Simulation summary

Compound & System & Functional & Remark & C–H distance between the reacting atoms in the transition state [Å] & H–W distance between the reacting atoms in the transition state [Å] & C–W distance between the reacting atoms in the transition state [Å] \\
\hline
bare W(110) & reaction Mo(C6H6)2 → C12H11Mo* + H* (by C-H scission) at a full inhibitor layer of butanethiol (bound by BuSH → C4H9* + S* + ½ H2; 2.7 per nm²), less one molecule per cell,, 1.48 nm² cell & r2SCAN+rVV10 & a spectator ligand has slipped on or left its metal; an unconfirmed saddle; the inhibitors move aside, over an unknown barrier & 1.55 & 1.81 & 2.10 \\